Calculations on a Si dangling bond (backed by three N) near the interface of SiO2 on Si3N4 (model 2) (5.4 Å into the amorphous Si3N4 from interface 1) with HISS (remark: one site in one model; shallow levels aren't counted; the defect moves or rebonds away from this site) yield a stable charge with the Fermi level at the VBM of amorphous Si3N4 of 1 e and a stable charge with the Fermi level at the CBM of amorphous Si3N4 of -1 e.